First-principles data

The (30-1) surface of As2O3 (P21) was studied in r2SCAN+rVV10 (remark: perhaps lowered by a distortion), where its specific surface energy equals 0.7 J/m².